Calculated properties

| Compound | System | Theory | Remark | Result |
|---|---|---|---|---|
| perovskite CaTiO3 | (001) film clamped to the lattice of LaNiO3, space group P21/m | r²SCAN+rVV10 | not checked against measurements | E(strained) − E(stress-free) 0.1 meV per formula unit; avg. in-plane stress (tensile +, compressive −) -0.1 GPa; misfit strain um (biaxial, um > 0 for tension) -0.08 % |
| wurtzite-type GaN with lithium substituted on 12.5% and phosphorus on 12.5% of the cation sites | stress-free, one quasi-random Ga36Li6P6N48 cell, single domain | r²SCAN+rVV10 | this method missed its lab check | d33 1.9 pm/V; d31 -1.2 pm/V; d15 -3.1 pm/V; effective piezoelectric coefficient d33,f of a clamped film along c 1.25 pm/V |
| the aqueous cleavage of the Si-Si bond of Si(GeH3)2(OH)-SiH3 (a cluster model of SiGe) by HF2⁻ | 3 further explicit waters, etchant at 1 mol/L, an alternative to the lowest path found, associative path | r²SCAN-D4/SMD//B3LYP-D4 | this method missed its lab check | activation free energy at 25 °C (largest rise from the reactants or any earlier minimum) 77.6 kJ mol⁻¹ |
| scission of surface-bound CCCCC into surface-bound CCCC and a carbon adatom on the Si termination of CoSi2(111) | - | harmonic transition-state theory on r²SCAN+rVV10//rev-vdW-DF2 | the same calculation in rev-vdW-DF2 missed its lab check on barriers; the surface itself rearranges; the barrier may be far too high, as the path may not begin at the reactant's lowest pose | base-10 logarithm of the forward reaction rate constant in s⁻¹ at 200 °C -1.2; base-10 logarithm of the forward reaction rate constant in s⁻¹ at 300 °C 1.4; base-10 logarithm of the forward reaction rate constant in s⁻¹ at 400 °C 3.1; log10 kb (s⁻¹ per site, unit coverages) at 300 °C 8.4 |